Computed values

Task: estimate the AM05 result for Y$_4$Zn$_3$Sn intermetallic (R$\bar{3}$m, no. 166).
Answer: DOS near E$_F$ (about ±0.4 eV) 0.699 states/eV per atom

Task: estimate the r2SCAN meta-GGA result for Ba on the Ca site (Ba$_{Ca}$) (next to 5 Ca, 8 Mg and 1 Sc) in Ca$_3$Mg$_4$Sc intermetallic (P4/mmm, no. 123) (1 of 12 replaced).
Answer: DOS near E$_F$ (about ±0.4 eV) 0.830 states/eV per atom